First-principles data

crystal; space group; theory; result
CeThPoO6; Cm, no. 8; DFT-HSE06; calculated energy gap 2.97 eV
Li2CuBeP2; P-4m2, no. 115; DFT-r2SCAN; enthalpy of formation -0.55 eV/atom
Li2PbO2; Fdd2, no. 43; DFT-HSE06; "calculated smallest direct gap 3.65 eV; density 6.30 g cm⁻³; decomposition energy (negative if stable) 154 meV per atom"
Li2BiSe2Br; P-3m1, no. 164; DFT-r2SCAN; "density 5.46 g cm⁻³; decomposition energy (negative if stable) 11 meV per atom; cohesive energy Ec 3.09 eV/atom"
CaMg2Cl6; P-31m, no. 162; DFT-r2SCAN; enthalpy of formation -2.35 eV/atom
BiInS3; R3m, no. 160; rev-vdW-DF2; cell volume per atom 26.3 Å³ per atom
Cs2HgF4; I4/mmm, no. 139; r2SCAN+rVV10; cell volume per atom 21.8 Å³ per atom
Mo5Ge3C; P63/mcm; PBEsol, at 300 K with vibrations; PBEsol volume at 300 K including vibrational effects 13.90 Å³ per atom